DFT results

[ωB97M-V//r2SCAN+rVV10] non-crystalline SiO2 with 4.1 surface OH groups per square nanometer, HfCl4 adsorbed on a full inhibitor layer of (dimethylamino)dimethyl(3,3,3-trifluoropropyl)silane (bound by SiMe2(C2H4CF3)(NMe2) + H* → SiC5H10F3* + C2H7N; 2.1 per nm²), 1.45 nm² surface unit cell (remark: not checked against measurements; one patch of a glass that a learned potential made; the slab has a lower form): adsorption energy of the intact molecule, negative when bound = -0.82 eV
[transition-state theory on ωB97M-V//r2SCAN+rVV10] Si(110) covered by a monolayer of hydrogen (one atom bound to each uppermost Si), reaction Ru(dmbd)(CO)3 → Ru(dmbd)(CO)2* + CO (Ru(dmbd)(CO)3 = tricarbonyl(2,3-dimethylbutadiene)ruthenium), lateral cell area 1.25 nm², under 10 Pa of gas (remark: r2SCAN+rVV10 missed its lab check on sticking probabilities): log10 of net reaction events per site per second at 150 °C, disregarding competing reactions = -12.6, log10 of net reaction events per site per second at 250 °C, disregarding competing reactions = -10.3, log10 of net reaction events per site per second at 350 °C, disregarding competing reactions = -8.7, log10 of net reaction events per site per second at 450 °C, disregarding competing reactions = -7.5
[ωB97M-V//r2SCAN+rVV10] non-crystalline HfO2 with 6.7 surface OH groups per square nanometer, reaction O-H* + Y(MeCp)3 → O-Y(MeCp)2* + MeCpH (Y(MeCp)3 = tris(methylcyclopentadienyl)yttrium) at a full inhibitor layer of aniline (bound by aniline + OH* → C6H6N* + H2O; 4.2 per nm²), less one molecule per cell,, 1.19 nm² surface unit cell (remark: not checked against measurements; a surface atom is drawn up, over an unknown barrier; one patch of a glass that a learned potential made): energy change of reaction from isolated reactants to adsorbed products = 0.81 eV
[transition-state theory on optB88-vdW//r2SCAN+rVV10] bare TiN(100) surface, MoCl5 adsorbed on a full inhibitor layer of phenylphosphonic acid (bound by PhPO3H2 → PC6H6O3* + ½ H2; 4.5 per nm²), less one molecule per cell,, lateral cell area 1.78 nm², under 10 Pa of gas (remark: not checked against measurements; each molecule is taken to wait as the bound ion; the adsorbed precursor is ionized, so this holds only at about one per cell; with estimated vibrations): log₁₀ of the equilibrium fractional surface coverage of the undissociated molecule at 400 °C, reactions excluded = -0.1
[transition-state theory on rev-vdW-DF2//r2SCAN+rVV10] bare W(110) surface, reaction [C4H9S]* + HfCp2Me2 → Me* + [C4H9S]Hf(C5H5)2Me (HfCp2Me2 = bis(cyclopentadienyl)dimethylhafnium) at a full inhibitor layer of butanethiol (bound by BuSH → C4H9S* + ½ H2; 6.1 per nm²), less one molecule per cell,, lateral cell area 1.48 nm², under 10 Pa of gas (remark: not checked against measurements; from a constrained structure, not a true saddle; the final products' energy is unknown; the reference layer relaxed to a lower form; with estimated vibrations): log10 of net reaction events per site per second at 150 °C, disregarding competing reactions = -56.3, log10 of net reaction events per site per second at 250 °C, disregarding competing reactions = -46.3, log10 of net reaction events per site per second at 350 °C, disregarding competing reactions = -39.5
[transition-state theory on r2SCAN+rVV10] bare Cu(111) surface, reaction HfCp(NMe2)3 → C11H22HfN3* + H* (by C-H scission; HfCp(NMe2)3 = (cyclopentadienyl)tris(dimethylamido)hafnium) at a full inhibitor layer of butanoic acid (bound by nPrCOOH → C4H7O2* + ½ H2; 6.1 per nm²), lateral cell area 1.48 nm², under 10 Pa of gas (remark: not checked against measurements; a surface atom is drawn up, over an unknown barrier; from a constrained structure, not a true saddle; the inhibitors move aside, over an unknown barrier; with estimated vibrations): Arrhenius activation energy of the reaction from the adsorbed state at 250 °C = 3.67 eV, base-10 logarithm of the Arrhenius A factor for reaction from the adsorbed precursor state in s⁻¹ at 250 °C = 12.7, log10 of the forward rate constant from the adsorbed state (s⁻¹) at 250 °C = -22.6, decadic logarithm of the reaction probability per incident molecule at 250 °C = -37.5
[transition-state theory on rev-vdW-DF2//r2SCAN+rVV10] amorphous MoO3 with 4.1 OH/nm² (model of the native oxide on Mo), reaction O-H* + Ru(EtCp)2 → O-Ru(EtCp)* + EtCpH (Ru(EtCp)2 = bis(ethylcyclopentadienyl)ruthenium) at a full inhibitor layer of (dimethylamino)trimethylsilane (bound by SiMe3(NMe2) + H* → SiC3H9* + C2H7N; 2.7 per nm²), less one molecule per cell,, lateral cell area 1.46 nm², under 10 Pa of gas (remark: not checked against measurements; a lower path may exist; from a constrained structure, not a true saddle; one patch of a glass that a learned potential made; with estimated vibrations): log10 of net reaction events per site per second at 150 °C, disregarding competing reactions = -18.1, log10 of net reaction events per site per second at 250 °C, disregarding competing reactions = -14.9, log10 of net reaction events per site per second at 350 °C, disregarding competing reactions = -12.7
[rev-vdW-DF2//r2SCAN+rVV10] non-crystalline InGaZnO4 with 6.9 surface OH groups per square nanometer, reaction MoF6 → MoF5* + F* (with one of the surface's O pulled off it and onto the Mo), 1.16 nm² surface unit cell (remark: not checked against measurements; one patch of a glass that a learned potential made; other bonds change too; the slab has a lower form): energy change of reaction from isolated reactants to adsorbed products = -1.87 eV